First-principles data

At the PBE level, MgScGe (Pnma, no. 62) shows a heat of formation of -0.55 eV atom⁻¹.